First-principles data

LAK on r2SCAN geometries run on InGaZnO4 in the amorphous state, O atom (bonded to 1 Ga and 3 Zn; 2.94 Å from the defect) at an O vacancy with one H 2.2 Å away (charge -1; as H on metal; the missing O was bonded to 1 In, 1 Ga and 1 Zn; the metals nearest to the vacant site are In at 1.6 Å, Ga at 1.7 Å, Zn at 2.5 Å, Zn at 2.7 Å and Ga at 3.7 Å) (remark: such values missed their lab check; a learned potential made the glass; metals trap two of the electrons, and in HSE06 such forms are almost never as stable as charge +1) finished: quadrupole coupling C_Q of ¹⁷O = -2.02 MHz
optB88-vdW//rev-vdW-DF2 run on cleavage of SiH3N(CH3)2* into SiH2N(CH3)2* + H* on a NiSi2(111) slab terminated by Si and pre-covered by 7.8 CO per nm², 1.15 nm² cell (remark: the same calculation in rev-vdW-DF2 missed its lab check on clean surfaces' barriers; the layer has a lower arrangement that the search missed; the layer is metastable; it binds differently on the clean surface) finished: energy of the transition state less that on the clean surface, both relative to the gas = 0.66 eV
r2SCAN on r2SCAN+rVV10 geometries run on amorphous HfO2 with 6.7 OH per nm², surface O atom (bonded to H and Hf, and to Ti of the adsorbate; level with the adsorbate-free surface's top heavy atom; one of 2 alike) beside intact adsorbed TiI4, coverage 0.84 per nm² (remark: one small patch, and a learned potential made the glass) finished: Bader charge of O (ground state) = -1.31 e, Bader charge of O (with the core hole, counting its charge) = -0.85 e
harmonic transition-state theory on rev-vdW-DF2 run on adsorbed Ir(acac)(CO)2 → adsorbed Ir(acac)(CO) + adsorbed CO on Ir(111) pre-covered by C2H5 at 5.0 nm⁻², 1.61 nm² cell, acac: acetylacetonate (remark: this method missed its lab check on clean surfaces' barriers; may be too fast, as any rise to the separated fragments isn't counted) finished: log10 of the forward rate constant in s⁻¹ (200 °C) = 10.8, log10 of the forward rate constant in s⁻¹ (300 °C) = 11.2, log10 of the forward rate constant in s⁻¹ (400 °C) = 11.4, log10 of the reaction probability per collision from the gas (300 °C, if the layer doesn't block it) = 0.0